Computed values

the transition state of the gas-phase protolysis Ir(OH)3F3 + H2O → Ir(OH)4F2 + HF, quartet path; ωB97X-D3(BJ); imaginary frequency magnitude 227 cm-1; O-O bond length for the extra bond linking the two reactants 2.09 Å; O-O Mayer index, additional bond between the reaction partners 0.43; sum of Hirshfeld charges on the atoms of the first reactant -0.07 e; net spin population (α − β) on the first reactant moiety 2.46
amorphous In-Ga-Zn oxide (In:Ga:Zn = 1:1:4), In atom (with a share of the trapped electrons; neighbours O at 2.13, 2.13 and 2.18 Å; nearest metal Ga at 2.65 Å; 3.42 Å from the defect) at interstitial H (charge -1; as a hydroxyl; nearest metals Zn at 2.5 Å, Zn at 2.7 Å, Zn at 2.8 Å, Zn at 2.8 Å and Ga at 3.0 Å); LAK on r²SCAN geometries (remark: such values missed their lab check, which had only other elements; a learned potential made the glass; metals trap two of the electrons, and in HSE06 such forms are almost never as stable as charge +1); ¹¹⁵In NQCC (C_Q) -317 MHz; EFG asymmetry parameter η 0.07
non-crystalline Ga-Zn oxide of metal composition Ga:Zn = 1:2, Zn atom (bonded to 4 O; to 5 O without the defect; 3.69 Å from the defect) at an O vacancy with one H 2.1 Å away (charge +1; as H on metal; the missing O was bonded to 3 Ga; the metals nearest to the vacant site are Ga at 1.9 Å, Ga at 2.2 Å, Ga at 2.4 Å, Zn at 2.6 Å and Zn at 2.7 Å); DFT-r2SCAN (remark: not checked against measurements; a learned potential made the glass; without the cell's charged background, about 0.2 eV higher per unit of positive charge; with the core hole its sign may differ); Zn 1s binding energy shift in the initial-state approximation, relative to the Zn mean in the pristine film -0.19 eV; initial-state Zn 1s core-level binding energy shift relative to the same atom in the defect-free structure -0.07 eV
non-crystalline In-Ga oxide of metal composition In:Ga = 1:1, In atom (bonded to 6 O at 2.06 to 2.49 Å), defect-free quenched configuration #7; LAK on r²SCAN geometries (remark: such values missed their lab check, which had only other elements; a learned potential made the glass); ¹¹⁵In NQCC (C_Q) 337 MHz
thermal ALD of NiAl on Al-terminated NiAl(100) from Ni(dmap)2, then AlI3, then H2, doses: 10 Pa for 2 s then 100 Pa for 10 s then 100 Pa for 10 s, with 5 s purges, dmap: 1-dimethylamino-2-propoxide; a mean-field microkinetic model on rev-vdW-DF2 (worse than guessing on published processes) (remark: this model missed its lab check; growth from the precursor alone may be false; the precursor already loosens a ligand as it lands; the model has no sink for the precursor's carbon, so any that stays limits growth; saturation is unsure, as dense layers rebuild the surface; by-products leave only because the model's crowding weakens their binding; unlimited, CVD-like growth from an endless supply of gas, off the film's composition, with solid Al2O3 favoured); net Al deposition per ALD cycle at 200 °C 0.00 atoms/nm²; net Ni deposition per ALD cycle at 200 °C 2000 atoms/nm²
rutile magnesium fluoride (space group P42/mnm, tetragonal), point defect Fe_i, best-case growth conditions for incorporation, μ_Fe = 0 eV with the elemental standard state as zero; r²SCAN with HSE06 band edges (remark: a lower state may be missing; the guest may have taken a host atom's site; not checked against measurements); E_form at the VBM (q = -1) 15.51 eV
reaction Ir(CH2CHCHCH2)(Cp)* → Ir(Cp)* + CH2CHCHCH2* on Ir(211) precovered with 7.7 CO per nm², surface cell area 1.82 nm²; harmonic transition-state theory on RPBE//rev-vdW-DF2 (remark: the saddle has no imaginary mode on a rigid slab; may be too fast, as any rise to the separated fragments isn't counted); base-10 logarithm of the reaction probability per incident gas molecule at 300 °C, if not blocked by the layer -16.2
pristine tungsten (110) substrate, Zr atom (bonded to 3 N, H and 2 C, and to W of the surface) of intact adsorbed ZrCp(NMe2)3, surface concentration Γ = 0.88 nm⁻²; RPBE ΔSCF on r²SCAN+rVV10 geometries (remark: its lab check passed, but had no case like this; partly dissociated, with a bond stretched by over 18%; its calibration, in a metal, may not carry over; less sure for a transition metal in a compound); Zr 3d5/2 core-level binding energy relative to E_F (calibrated against one experimental peak) 179.92 eV
zinc-blende gallium arsenide (space group F-43m, cubic), (Zn_Ga + V_As) complex, net magnetization 0 μB (q = +2), 1 μB (q = +1); HISS (remark: one charge is never the lowest (negative U); other motions may carry the capture; such barriers missed their lab check, and real ones can be far lower); Marcus barrier height for electron trapping at the defect with charge +2 0.13 eV
gaseous Rh(PH3), name: (phosphine)rhodium; binary-encounter-Bethe (BEB) theory on G0W0 levels//ωB97X-D3(BJ) (remark: not checked against measurements); 8 eV total electron ionisation (EI) cross-section 0.297 Å²; 10 eV total electron ionisation (EI) cross-section 1.58 Å²; 12 eV total electron ionisation (EI) cross-section 2.87 Å²; 15 eV total electron ionisation (EI) cross-section 4.92 Å²; 20 eV total electron ionisation (EI) cross-section 7.90 Å²; 30 eV total electron ionisation (EI) cross-section 11.4 Å²
gas-phase formation of WO2ClF and SiClF3 from WO2Cl2 and SiF4 via ligand exchange; ωB97M-V//ωB97X-D3(BJ) (remark: not checked against measurements); activation enthalpy ΔH‡ at 298 K for the singlet pathway from isolated reactants 97.3 kJ mol⁻¹
first transition state in the aqueous cleavage of the Si-N bond of SiF2-NH in the ring SiF2NH(SiH2NH)3 (a cluster model of silicon nitride) by HF, 3 further explicit waters, etchant at 1 mol/L, associative path; at this point: Si-F forms and H transfer; B3LYP-D4/C-PCM; silicon–nitrogen separation along the bond to the leaving group 1.703 Å; imaginary frequency magnitude 179 cm-1; d(Si–F) of the forming bond 2.385 Å; ∠(forming bond, bond to LG) 82 °
non-crystalline In-Ga oxide of metal composition In:Ga = 1:2, In atom (bonded to 6 O; 3.40 Å from the defect) at interstitial H (charge -1; as a hydroxyl; nearest metals Ga at 2.4 Å, In at 2.8 Å, Ga at 2.9 Å, Ga at 3.1 Å and Ga at 3.4 Å); DFT-r2SCAN (remark: not checked against measurements; a learned potential made the glass; metals trap two of the electrons, and in HSE06 such forms are almost never as stable as charge +1; without the cell's charged background, about 0.2 eV higher per unit of positive charge; with the core hole its sign may differ); In 1s binding energy shift in the initial-state approximation, relative to the In mean in the pristine film -0.37 eV; initial-state In 1s core-level binding energy shift relative to the same atom in the defect-free structure 0.22 eV
hafnium silicate (space group I41/amd, tetragonal), (Y_Hf + H_i) complex, lowest formation energy configuration for each q; DFT-HSE06 (remark: the supercell may bias an open shell's anisotropy; not checked against measurements); ε(+1/0) − E_VBM at ΔV/V = -1.5% (hydrostatic) 0.014 eV; ε(+1/0) − E_VBM at ΔV/V = +1.5% (hydrostatic) 0.049 eV; (+1/0) charge transition level above the VBM at -2% biaxial strain in the (001) plane 0.026 eV; (+1/0) charge transition level above the VBM at +2% biaxial strain in the (001) plane 0.064 eV; (+1/0) charge transition level above the VBM at -1% strain under uniaxial stress along [100], most favorable defect orientation 0.032 eV; (+1/0) charge transition level above the VBM at +1% strain under uniaxial stress along [100], most favorable defect orientation 0.036 eV
one excess Bi atom in hydrogenated a-SiN at 20 at.% H, q = -1, E_F = E_g/2 above the VBM, average of the lowest-energy sites of all cells; HSE06 on r²SCAN geometries (remark: not checked against measurements; the glass is a bond-switching model; the guest binds to a flaw of the glass in some cells); solution energy relative to an isolated Bi atom 0.14 eV
bare InP(110) following bromine adsorption, 8.2 × 10¹⁴ cm⁻² Br added, reaction 1/2 Br2(g) → Br(surface), 1.47 nm² surface cell; HSE06//r²SCAN+rVV10 (remark: r2SCAN+rVV10 missed its lab check on metals; a rebuilt layer, which a real surface needn't reach); integral reaction energy at this coverage, averaged from zero coverage -1.26 eV; coverage-averaged reaction energy, 5.4 nm⁻² → this coverage -0.81 eV
amorphous In-Ga oxide (In:Ga = 2:1), O atom (bonded to 3 In and 1 Ga; 3.79 Å from the defect) at interstitial H (charge -1; as a hydroxyl; nearest metals In at 2.5 Å, In at 2.7 Å, In at 2.7 Å, In at 2.7 Å and In at 2.8 Å); HSE06 on r²SCAN geometries (remark: such values missed their lab check; a learned potential made the glass; metals trap two of the electrons, and in HSE06 such forms are almost never as stable as charge +1; includes a lasting rearrangement of the glass); C_Q(¹⁷O) -2.61 MHz
reactant complex of the gas-phase ligand exchange Rh(EtCp)(CO)2 + AlH3 → RhH(CO)2 + AlH2(EtCp), in the singlet electronic state; ωB97X-D3(BJ); Rh-C bond length (bond that breaks during the reaction) 2.20 Å; bond order (Mayer) of the Rh–C bond broken on going from reactants to products 1.84; Al-H bond length (bond that breaks during the reaction) 1.61 Å; bond order (Mayer) of the Al–H bond broken on going from reactants to products 0.92; d(Rh–H) for the bond formed by the reaction 3.33 Å; Mayer bond order (MBO) of the Rh–H bond created during the reaction 0.02
bilayer of GaSe-type GaInS2 (S-Ga-In-S from the bottom) on GaSe-type GaInS2 (S-In-Ga-S from the bottom) with its upper layer shifted 5/6 of the cell's long diagonal from AbbA AccA stacking, sites lettered from the bottom, anions in capitals, AbbA BaaB is at 1/3; r²SCAN+rVV10 (remark: not checked against measurements); energy vs. the AbbA BaaB stacking 49.13 meV per unit cell; distance from the top atomic plane of the lower layer to the bottom atomic plane of the upper layer 3.538 Å
C on Si's site near the interface of nitrided SiO2 on the polar faces of 4H-SiC, 0.9 Å into the amorphous SiO2 from interface 2, the C face, (000-1), of 4H-SiC against nitrided SiO2, at a site bonded to 1 C + 3 O; DFT-HSE06 (remark: one site in one model; its depth differs with its charge; this method missed its lab check); isotropic C-13 hyperfine coupling of the atom with the most spin at charge state -1 596.5 MHz
wurtzite aluminum nitride, (Zr_Al + Zr_Al) complex, charge +1, spin 1/2, about Cs symmetry, nucleus: Al with 4 N at 1.86 to 1.90 Å, 3.15 Å from the atom with the most spin, mean of 2 alike; r²SCAN on HSE06 geometries; ²⁷Al quadrupolar coupling constant -3.79 MHz; net unpaired spin inside the atomic Voronoi polyhedron 0.004 electrons
reaction Rh(CH2CHCH2)(CO)2* → Rh(CO)2* + CH2CHCH2* on Si-terminated MnP-type RhSi(011) (axes b < a < c) precovered with 20.2 Rh per nm², surface cell area 1.58 nm²; r²SCAN+rVV10//rev-vdW-DF2 (remark: the same calculation in rev-vdW-DF2 missed its lab check on clean surfaces' barriers; an adsorbed state may be short-lived; it may split as it lands; the surface itself rearranges); reaction barrier measured from the adsorbed reactant 0.24 eV
protonolysis reaction In(CH3)3 + CH3C(O)OH → In(CH3C(O)O)(CH3)2 + CH4 in the gas phase; ωB97X-D3(BJ); length of the new indium–oxygen bond in the first reaction product 2.24 Å; first-product Mayer bond order for the newly created In–O bond 0.83; Hirshfeld charge of In in the first product 0.64 e; interatomic distance R(H-C) of the newly created bond in the second product 1.10 Å; Mayer bond index for the H-C bond formed in the second product 1.00
amorphous InGaZnO4 of low density (5.24 g/cm³), O atom (bonded to 1 In, 1 Ga and 1 Zn; 2.90 Å from the defect) at an O vacancy holding two H (charge 0; as two H on metals; the missing O was bonded to 1 In, 1 Ga and 1 Zn; nearest metals Ga at 1.7 Å, Zn at 2.0 Å, In at 2.6 Å, Zn at 3.0 Å and In at 3.6 Å); HSE06 on r²SCAN geometries (remark: such values missed their lab check; a learned potential made the glass; includes a lasting rearrangement of the glass); C_Q(¹⁷O) 5.59 MHz
tetragonal SrTiO3 (space group I4/mcm), Pt on Ti's site, charge 0, atom: O with 1 Ti at 1.94 Å, 1 Pt at 1.99 Å and 4 Sr at 2.66 to 2.89 Å, 2.0 Å from the defect; PBEsol ΔSCF on r²SCAN geometries (remark: such values missed their lab check); O 1s BE shift referenced to the same crystallographic site in the pristine host 0.58 eV; O 1s core-level shift with respect to the site-averaged pristine bulk value 0.58 eV
solid In(C8H18PS2)3 (C8H18PS2 has SMILES CC(C)CP(=S)([S-])CC(C)C), molecular crystal, space group R-3, 2 formula units per primitive cell; rev-vdW-DF2 (remark: this method missed its lab check on differences between like compounds; melting and decomposition are ignored; this method overstates metal-organics' vapor pressures, on average over tenfold; this functional's sublimation energies depend on the pseudopotentials); log10(p_vap/Pa) at 25 °C -16.2; log10(p_vap/Pa) at 275 °C 0.2; log10(p_vap/Pa) at 325 °C 1.8; log10(p_vap/Pa) at 375 °C 3.1; subl. temp. (VP = 1 mmHg) 610 K
gas-phase proton-transfer reaction GeCl4 + (CH3)2NNH2 → GeCl3NHN(CH3)2 + HCl; r²SCAN-D4//ωB97X-D3(BJ) (remark: the same calculation in ωB97M-V missed its lab check on activation energies); activation enthalpy ΔH‡ at 298 K for the singlet pathway from isolated reactants 47.6 kJ mol⁻¹
theta-alumina, (Si_Al + Si_Al) complex, charge -1, spin 1/2, on the Al site with 4 O at a mean 1.77 Å and the Al site with 6 O at a mean 1.93 Å, about Cs symmetry, nucleus: O with 3 Al at 1.77 to 1.82 Å, 3.25 Å from the atom with the most spin; r²SCAN on HSE06 geometries (remark: this charge is never the stable one; in a test radical the isotropic part was over 25% off the all-electron value); ¹⁷O isotropic hyperfine coupling constant -71.7 MHz; anisotropic ¹⁷O hyperfine coupling constant b (A∥ = a + 2b) -8.05 MHz
SiH3Cl on the Ni-terminated (100) surface of δ-Ni2Si (axes b < a < c) bearing 13.4 Si atoms per nm², surface cell area 1.05 nm²; r²SCAN+rVV10//rev-vdW-DF2 (remark: the same calculation in rev-vdW-DF2 missed its lab check on clean surfaces; it may split as it lands; it binds differently on the clean surface); ΔE_ads relative to the clean surface (positive = weaker adsorption) 1.73 eV
gas-phase reaction MoH2Cp2 + C6H5OH → MoH2(OC6H5)Cp + CpH, second reactant: a molecular model of a phenolic hydroxyl; surface modeled: an oxidised carbon mask, or a resist; PBE0-D3(BJ)//ωB97X-D3(BJ) (remark: not checked against measurements); reaction enthalpy ΔH_r (298 K) 152.3 kJ mol⁻¹
Si2H6 adsorbed on I-precovered Mo(321) with 5.4 I atoms per nm², surface cell area 1.11 nm²; rev-vdW-DF2 (remark: the layer rearranges into a higher form than its reference, and a lower one may exist; an adsorbed state may be short-lived; it may split as it lands); d_min(Si–Mo), adsorbate Si to surface Mo 2.54 Å; d_min(H–Mo), adsorbate H to surface Mo 1.83 Å; maximum Si-H bond length within the adsorbate 1.74 Å; intramolecular Si–Si bond length of the adsorbed species 2.40 Å
aqueous H2O2 oxidation of Si–H in Si(SiH3)(OH)2-H with HCl present, a cluster model of Si, extra explicit H2O: 3, etchant: 1 M and preassociated, oxidation: multistep; PBE0-D3(BJ)/SMD//B3LYP-D4 (remark: this method missed its lab check; the change with temperature is unreliable); lg(k/s⁻¹) per bond from Eyring theory at 80 °C and c(preassociated etchant) = 1 mol/L -2.5